Computed values

* (0001)-oriented wurtzite ZnO with a hydroxyl-terminated surface carrying 5.6 bridged OH groups/nm², MoO2Cl2 adsorbed on a full inhibitor layer of aniline (bound by aniline + OH* → C6H6N* + H2O; 4.9 per nm²), slab cell with a surface area of 1.44 nm²: HSE06-D3(BJ)//r2SCAN+rVV10 (remark: not checked against measurements; the polar slab has an unscreened field) adsorption energy for molecular (undissociated) adsorption, negative if favourable -0.44 eV
* methyl-functionalized amorphous SiO$_{2}$ (model of SiOCH) with 2.8 Si-CH$_{3}$/nm² and 1.4 OH/nm², bis(1-dimethylamino-2-propoxo)nickel adsorbed on a full inhibitor layer of (dimethylamino)trimethylsilane (bound by SiMe3(NMe2) + H* → SiC3H9* + C2H7N; 0.7 per nm²), slab cell with a surface area of 1.45 nm²: HSE06-D3(BJ)//r2SCAN+rVV10 (remark: not checked against measurements; one patch of a glass that a learned potential made; the slab may have a lower form) adsorption energy for molecular (undissociated) adsorption, negative if favourable -0.97 eV
* clean Ru(0001), tetrakis(dimethylamido)hafnium adsorbed on a full inhibitor layer of (diethylamino)trimethylsilane (bound by SiMe3(NEt2) → SiC7H18N* + ½ H2; 1.9 per nm²), less one molecule per cell,, slab cell with a surface area of 1.57 nm²: optB88-vdW//r2SCAN+rVV10 (remark: not checked against measurements; the inhibitors move aside, over an unknown barrier) adsorption energy for molecular (undissociated) adsorption, negative if favourable -3.04 eV
* clean Cu(111), dimethylbis(methylcyclopentadienyl)hafnium adsorbed, slab cell with a surface area of 1.48 nm²: rev-vdW-DF2//r2SCAN+rVV10 (remark: this method missed its lab check on desorption) adsorption energy for molecular (undissociated) adsorption, negative if favourable -0.84 eV
* hydroxyl-covered ($\bar{1}$11) face of monoclinic-phase HfO$_{2}$ with 2.3 singly coordinated and 2.3 bridging OH species per nm², MoO2Cl2 adsorbed on a full inhibitor layer of (dimethylamino)trimethylsilane (bound by SiMe3(NMe2) + H* → SiC3H9* + C2H7N; 3.1 per nm²), less one molecule per cell,, slab cell with a surface area of 1.31 nm²: optB88-vdW//r2SCAN+rVV10 (remark: not checked against measurements; the reference layer relaxed to a lower form) adsorption energy for molecular (undissociated) adsorption, negative if favourable -1.81 eV
* disordered RuO2 layer on Ru(0001), with 3.8 OH per nm² (a model of ruthenium's native oxide), MoCl5 adsorbed on a full inhibitor layer of butanethiol (bound by BuSH + OH* → C4H9S* + H2O; 3.8 per nm²), 1.57 nm² cell: optB88-vdW//r2SCAN+rVV10 (remark: not checked against measurements; its electronic state is in doubt; one patch of a glass that a learned potential made; the adsorbed precursor is ionized, so this holds only at about one per cell) adsorption energy for molecular (undissociated) adsorption, negative if favourable -1.38 eV
* bare TiN(100) slab, H2 adsorbed on a full inhibitor layer of 1,2,4-triazole (bound by triazole → C2H2N3* + ½ H2; 5.6 per nm²), slab cell with a surface area of 1.78 nm²: r2SCAN+rVV10 (remark: this method missed its lab check on layers' densities and losses) adsorption energy for molecular (undissociated) adsorption, negative if favourable -0.06 eV
* clean W(110), SiH2I2 adsorbed on a full inhibitor layer of butanethiol (bound by BuSH → C4H9S* + ½ H2; 6.1 per nm²), slab cell with a surface area of 1.48 nm²: rev-vdW-DF2//r2SCAN+rVV10 (remark: not checked against measurements) adsorption energy for molecular (undissociated) adsorption, negative if favourable -0.27 eV
* β-Si3N4(0001) with 6.0 Cl and 6.0 NH per nm², MoCl5 adsorbed, 1.50 nm² cell: optB88-vdW//r2SCAN+rVV10 (remark: not checked against measurements) adsorption energy for molecular (undissociated) adsorption, negative if favourable -0.50 eV
* bare C54-phase TiSi$_{2}$(001), tetrakis(dimethylamido)hafnium adsorbed on a full inhibitor layer of (dimethylamino)trimethylsilane (bound by SiMe3(NMe2) → SiC3H9* + C2H6N*; 1.3 per nm²), less one molecule per cell,, slab cell with a surface area of 1.57 nm²: rev-vdW-DF2//r2SCAN+rVV10 (remark: not checked against measurements; includes a rearrangement of the surface; the slab has a lower form) adsorption energy for molecular (undissociated) adsorption, negative if favourable -2.94 eV
* a-MoO$_{3}$ with 4.1 OH/nm² (Mo native oxide model), tricarbonyl(trimethylenemethane)ruthenium adsorbed on a full inhibitor layer of bis(dimethylamino)dimethylsilane (bound by SiMe2(NMe2)2 + H* → SiC4H12N* + C2H7N; 2.0 per nm²), slab cell with a surface area of 1.46 nm²: rev-vdW-DF2//r2SCAN+rVV10 (remark: not checked against measurements; one patch of a glass that a learned potential made) adsorption energy for molecular (undissociated) adsorption, negative if favourable -0.44 eV
* amorphous Al$_{2}$O$_{3}$ with 7.2 OH per 100 Å² of surface, MoO2Cl2 adsorbed on a full inhibitor layer of (dimethylamino)dimethyl(3,3,3-trifluoropropyl)silane (bound by SiMe2(C2H4CF3)(NMe2) + H* → SiC5H10F3* + C2H7N; 1.8 per nm²), slab cell with a surface area of 1.11 nm²: ωB97M-V//r2SCAN+rVV10 (remark: not checked against measurements; one patch of a glass that a learned potential made; the slab has a lower form) adsorption energy for molecular (undissociated) adsorption, negative if favourable -0.43 eV
* Mo(110), with half a layer of O in threefold hollows (2×1), tetrakis(ethylmethylamido)hafnium adsorbed, 1.12 nm² cell: rev-vdW-DF2//r2SCAN+rVV10 (remark: not checked against measurements; crowded by its periodic images) adsorption energy for molecular (undissociated) adsorption, negative if favourable -2.33 eV
* Cu2O(100) with 5.6 bridging OH per nm² (a model of copper's native oxide), carrying the product of O-H* + RuCpEt(CO)2 → O-RuEt(CO)2* + CpH, H2 adsorbed, slab cell with a surface area of 1.43 nm²: optB88-vdW//r2SCAN+rVV10 (remark: not checked against measurements; the precursor's own reaction is doubtful) adsorption energy for molecular (undissociated) adsorption, negative if favourable -0.08 eV
* hydroxylated monoclinic ZrO2(-111), with 4.5 bridging OH per nm², tetrakis(dimethylamido)hafnium adsorbed on a full inhibitor layer of acetic acid (bound by AcOH + OH* → C2H3O2* + H2O; 4.5 per nm²), 1.33 nm² cell: r2SCAN+rVV10 (remark: not checked against measurements) adsorption energy for molecular (undissociated) adsorption, negative if favourable -0.88 eV
* amorphous TiO2 with 4.1 OH per nm², carrying the product of O-H* + Ru(chd)(CO)3 → O-Ru(CO)3(chd·H)*, H2 adsorbed, slab cell with a surface area of 1.46 nm²: HSE06-D3(BJ)//r2SCAN+rVV10 (remark: not checked against measurements; one patch of a glass that a learned potential made) adsorption energy for molecular (undissociated) adsorption, negative if favourable -0.15 eV
* clean Pt(111), MoO2Cl2 adsorbed on a full inhibitor layer of pyridine (bound by pyridine → C5H4N* + ½ H2; 4.2 per nm²), less one molecule per cell,, slab cell with a surface area of 1.67 nm²: rev-vdW-DF2//r2SCAN+rVV10 (remark: not checked against measurements) adsorption energy for molecular (undissociated) adsorption, negative if favourable -1.20 eV
* distorted bare cubic TaN(100) surface, MoO2Cl2 adsorbed on a full inhibitor layer of bis(dimethylamino)dimethylsilane (bound by SiMe2(NMe2)2 → SiC4H12N* + C2H6N*; 1.3 per nm²), slab cell with a surface area of 1.54 nm²: rev-vdW-DF2//r2SCAN+rVV10 (remark: not checked against measurements; includes a rearrangement of the surface; its electronic state is in doubt; the ideal slab's distortion is peculiar to this cell) adsorption energy for molecular (undissociated) adsorption, negative if favourable -4.51 eV
* amorphous WO3 with 4.1 OH per nm² (a model of tungsten's native oxide), carrying the product of Ru(PhEt)(Et-chd) → Ru(PhEt)* + Et-chd, H2 adsorbed, slab cell with a surface area of 1.46 nm²: HSE06-D3(BJ)//r2SCAN+rVV10 (remark: not checked against measurements; one patch of a glass that a learned potential made; the precursor's own reaction is doubtful) adsorption energy for molecular (undissociated) adsorption, negative if favourable -0.12 eV
* H-terminated Si$_{0.5}$Ge$_{0.5}$(100)-(2×1) (one H per dimer atom), SiH3Cl adsorbed, slab cell with a surface area of 1.22 nm²: ωB97M-V//r2SCAN+rVV10 (remark: not checked against measurements; one random arrangement of the alloy) adsorption energy for molecular (undissociated) adsorption, negative if favourable -0.35 eV
* clean Ir(111), HfCl4 adsorbed on a full inhibitor layer of aniline (bound by aniline → aniline*; 1.3 per nm²), less one molecule per cell,, slab cell with a surface area of 1.59 nm²: rev-vdW-DF2//r2SCAN+rVV10 (remark: not checked against measurements; a better pose may have been missed) adsorption energy for molecular (undissociated) adsorption, negative if favourable -1.98 eV